{"formula": "Ir6GeSi2", "sg": "P-6, #174", "xc": "PET-OMAD-S (machine-learned potential)", "volume per atom [Å³ per atom]": 14}
{"formula": "titanium iron chloride TiFeCl6", "sg": "R3, #146", "xc": "DFT (LDA)", "volume per atom [Å³ per atom]": 21}
{"formula": "intermetallic Rh2Al5", "sg": "P63/mmc, #194", "case": "(10-10) biaxial strain, ε = +1.5%", "xc": "PET-MAD-S 1.6 (machine-learned potential)", "volume per atom [Å³ per atom]": 15}
{"formula": "cubic WMgSr2O6", "case": "external pressure of 2 GPa", "xc": "DFT (r2SCAN)", "volume per atom [Å³ per atom]": 12}